DFT results

[HISS+SOC] Zr₄CO₃ (space group Pm-3m, #221): density of states N(E) averaged over approximately EF ± 0.4 eV = 0.329 states/eV per atom, highest Γ-point phonon frequency of the simulation cell = 575.7 cm⁻¹
[r²SCAN+rVV10] Mn₄ZnAl (space group Cmmm, #65): computed energy gap = 0.00 eV
[LDA+U] Sr3Fe2O5 (space group Immm), at 6 GPa: magnetization M = 0.79 μB/atom
[BEEF-vdW] ordered Mg₀.₅Cd₀.₅S (space group P3m1, #156), -2% uniaxial strain parallel to [1-100]: atomic volume = 24.7 Å^3/atom
[GFN1-xTB (tight binding)] W3MoSe8 (space group P-6m2), -2.4% biaxial strain in the (0001) plane (remark: doubtful: it relaxed to a cell whose proportions differ from the given one's by over 8%): E_strained − E_unstrained = 13.54 meV per atom, mean biaxial stress (tension positive) = -4.969 GPa
[DFT-LDA] CsScCdF₆ (space group P312, #149): ΔHf = -3.27 eV/atom
[HSEsol] SrPd2Ga3 (space group P6/mmm): computed energy gap = 0.00 eV
[HSE] ordered Zr₂Ge₀.₅Si₀.₅ (space group I422, #97), (100)-plane biaxial strain: -4.5%, cell clamped out of plane: density of states N(E) averaged over approximately EF ± 0.2 eV = 0.333 states/eV per atom, E_strained − E_unstrained = 88.62 meV per atom, mean biaxial stress (tension positive) = -17.87 GPa